Computed values

pristine (010) facet of Pnma NiSi (smallest lattice constant b), surface Ni atom (bonded to H and 4 Si, and to Si of the adsorbate; 0.2 Å above the adsorbate-free surface's top heavy atom) beside intact adsorbed SiH3(NEt2), coverage 0.89 per nm²; PBEsol ΔSCF on r²SCAN+rVV10 geometries (remark: its lab check passed, but had no case like this; the thin slab distorts; the surface is metastable, as it has a lower form; its calibration, in a metal, may not carry over); Ni 2p3/2 core-level binding energy relative to EF (calibrated against one experimental peak): 853.68 eV